Calculated properties

Q: What does transition-state theory on RPBE with PBEsol's prefactor give for a single Ir adatom at an A-type step on Ir(111) with 50% Mn in the edge row, at every other site (remark: the same calculation in r2SCAN+rVV10 missed its lab check on barriers; the adatom is metastable, as it's lower once it enters or rearranges the surface; the added element's arrangement is assumed; the prefactor is assumed, and may be tenfold off; only a scale, as the barrier is under 3 kT)?
A: The rate per path of descending the step by exchange (400 °C) is 1.5e+11 s⁻¹.

Q: What does PBEsol on r²SCAN geometries give for substitutional Mg on the Ta site in amorphous TaN (site average) (remark: not checked against measurements; a learned potential made the glass; some hops end in hardly any well; sites were chosen for an easy hop of the host's atom)?
A: The barrier to hop into a neighbouring Ta vacancy is 0.29 eV.